According to r2SCAN, Th3Te [C2/m] (no spin) has a crystal density of 10.92 g/cc, a cohesive energy of 5.51 eV atom⁻¹ and a density of states at the Fermi level of 0.929 per eV per atom.
At the r2SCAN+rVV10 level, HoNaGe2Te4 [P21/m, No. 11] shows a crystal density of 6.06 g/cc and an E_hull (compound itself excluded from the hull) of 64 meV/atom.